Task: estimate the DFT (r2SCAN) result for the Mn2Co3Al(131) surface [Cmmm, no. 65].
Answer: WF 4.62 eV

Task: estimate the DFT (r2SCAN) result for PrZrN2 [R-3m, no. 166].
Answer: bulk modulus B0 198 GPa

Q: What does HSEsol give for CdSnTeO6 [P312]?
A: The static dielectric constant ε0 is 10.1.

Task: estimate the DFT (r2SCAN) result for Cu3TiS4 [P-43m, no. 215].
Answer: density 3.77 g/cm³, energy above the convex hull of competing phases 20 meV per atom, crystal binding energy relative to isolated atoms 4.27 eV/atom and density of states at the Fermi level 0.88 per eV per atom

Task: estimate the DFT (r2SCAN) result for CsHgIn6 [R-3m, no. 166].
Answer: density 6.39 g/cm³, energy above the convex hull of competing phases 56 meV per atom, crystal binding energy relative to isolated atoms 2.07 eV/atom and density of states at the Fermi level 0.45 per eV per atom

Q: What does DFT (r2SCAN) give for the Ti3PtN(11-23) surface [R-3c, no. 167]?
A: The WF is 4.19 eV.

Q: What does r2SCAN+U+rVV10 give for vanadyl molybdate (VMoO5) [P4/n, no. 85] (remark: without scattering by spins)?
A: The r2SCAN+U phonon thermal conductivity in the a direction at 300 K from Boltzmann transport theory is 7.17 W/m·K, the lattice thermal conductivity along the b axis at 300 K (BTE, r2SCAN+U) is 7.17 W/m·K, the phonon thermal conductivity in the c direction at 300 K from the BTE with r2SCAN+U force constants is 2.93 W/m·K, the directionally averaged isotopically pure lattice thermal conductivity κ_lat at 300 K from the Boltzmann transport equation with r²SCAN+U is 5.81 W/m·K and the lattice thermal conductivity along the most conductive direction at 300 K (dispersion-corrected r2SCAN+U) is 7.17 W/m·K.

Q: What does DFT (r2SCAN) give for Ni3RhGa4 [P4/mmm]?
A: The current spin polarization P (majority minus minority) is 0.00 %, the ωp,min over all directions is 4.43 eV, the largest plasma energy ħω_p along any direction is 5.91 eV, the electron mean free path–resistivity product λρ_0 is 10.9 10⁻¹⁶ Ω m², the resistivity × electron MFP, best axis is 9.5 10⁻¹⁶ Ω m² and the resistivity × electron MFP, worst axis is 15.2 10⁻¹⁶ Ω m².

Q: What does DD-RSH-CAM with spin-orbit coupling give for strontium azide (Sr(N3)2) [Fddd, no. 70]?
A: The calculated DD-RSH-CAM direct–fundamental gap difference Eg,dir − Eg is 0.04 eV.

Q: What does DFT (r2SCAN) give for GaP3O9 [Cc]?
A: The electronic dielectric constant is 2.62, the lowest optical phonon frequency at Γ is 82 1/cm, the maximum phonon frequency ω_max at Γ (with NAC) is 1341 1/cm and the average polar-mode frequency ⟨ω⟩ is 319 1/cm.

Q: What does DFT-PBEsol give for Nb3P [I-4, no. 82]?
A: The phonon-limited resistivity along the most conductive direction at 300 K is 230.97 μΩ·cm, the electrical resistivity anisotropy ratio (max/min) is 1.08, the phonon contribution to the electrical resistivity at 77 K (Ziman formula) is 34.13 μΩ·cm, the phonon-limited TCR at 300 K is 0.371 % per K, the Drude relaxation time at 300 K is 7.0 fs and the PBEsol plasma energy is 1.69 eV.

Task: estimate the r2SCANh result for calcium thioaluminate (CaAl2S4) [Fddd, no. 70] (remark: without LO-TO splitting).
Answer: highest-frequency Γ mode without LO–TO splitting 535 1/cm